First-principles data

## Ce2BiO6 in I4/mmm
r²SCAN+rVV10 results
theoretical density: 8.11 g/cm3
formation energy with respect to competing phases: 81 meV atom⁻¹
E_coh: 5.97 eV atom⁻¹
DOS at the Fermi level: 0.28 per eV per atom

## Ruddlesden–Popper NaLaTiO4
hybrid DFT (HSE06) results
calculated bandgap energy: 4.25 eV

## (311) orthorhombic Ta2WCo3Ga2As surface in #21, spin-unpolarized
DFT (r2SCAN) results
remark: may be polar
surface formation energy: 2.48 J m⁻²

## (100) tetragonal aluminium telluride surface in #122
DFT (r2SCAN) results
surface formation energy: 0.17 J m⁻²

## orthorhombic Ta2Fe3AlSb in #62
DFT (r2SCAN) results
enthalpy of formation: -0.15 eV atom⁻¹

## orthorhombic Sr3NTe in #63
DFT (r2SCAN) results
theoretical density: 4.40 g/cm3
formation energy with respect to competing phases: 97 meV atom⁻¹
E_coh: 3.62 eV atom⁻¹
DOS at the Fermi level: 0.21 per eV per atom

## hexagonal Pt5Si9 in #194
DFT (r2SCAN) results
weighted surface energy of the Wulff shape: 1.04 J m⁻²
fraction of the Wulff shape covered by the predominant {hkl} family: 51 %
equilibrium morphology flatness: 1.07
elongation ratio of the Wulff shape: 1
ECS sphericity: 0.91
energy of formation for a particle 5 nanometres in size: -0.333 eV atom⁻¹

## Na2InGaGe4N8 in P-4, (102) surface
r²SCAN+rVV10 results
electron affinity χ from a semilocal functional: 3.92 eV
ionisation energy I at the semilocal level: 5.71 eV

## orthorhombic GeNb2S4 in #51
r²SCAN+rVV10 results
V/N: 18.8 Å³/atom

## tetragonal AuIn3As2Te2 in #115
r²SCAN+rVV10 results
B0: 54 GPa

## monoclinic Bi6ThTcO8(NO3)8 in #8
r²SCAN+rVV10 results
theoretical density: 5.95 g/cm3
formation energy with respect to competing phases: 148 meV atom⁻¹
E_coh: 4.17 eV atom⁻¹

## rhombohedral Ca2BiI in #166
r²SCAN+rVV10 results
V/N: 35.1 Å³/atom

## orthorhombic RbAgCuTaS4 in #40
DFT (r2SCAN) results
V/N: 26.5 Å³/atom

## rhombohedral GaAlO3 in #155
DFT (r2SCAN) results
theoretical density: 5.30 g/cm3
formation energy with respect to competing phases: 20 meV atom⁻¹
E_coh: 5.67 eV atom⁻¹

## tetragonal (CH4)(S8) in #85
r²SCAN+rVV10 results
theoretical density: 1.85 g/cm3
formation energy with respect to competing phases: 4 meV atom⁻¹
E_coh: 3.30 eV atom⁻¹

## antiperovskite MgCo3C in #221
DFT (r2SCAN) results
B0: 182 GPa

## trigonal Mg2AuScO4 in #164
HSEsol results
V/N: 12.5 Å³/atom

## monoclinic Au2SiO3 in #15
hybrid DFT (HSE06) results
calculated min. direct gap: 2.58 eV
calculated electronic band gap Eg with SOC included: 2.43 eV

## tetragonal Rb5Ag42 in #123
r²SCAN+rVV10 results
net spin moment: 0.00 μ_B/atom

## orthorhombic RbLiHfS3 in #63
DFT (r2SCAN) results
net spin moment: 0.00 μ_B/atom

## Sc2O3 in R-3c
DFT (r2SCAN) results
depth of the in-gap state of the self-trapped hole: 1.59 eV
self-trapped hole (STH) binding energy: 0.54 eV

## (10-10) Ti2InN MAX phase surface, slab: large
RPBE results
energy of adsorption of CO (GGA-RPBE): -1.14 eV

## Mg2MnO4 in P4122
DFT (r2SCAN) results
enthalpy of formation: -2.62 eV atom⁻¹

## Li2MgGa4Te8 in P1
hybrid DFT (HSE06) results
calculated min. direct gap: 2.37 eV
calculated electronic band gap Eg with SOC included: 2.07 eV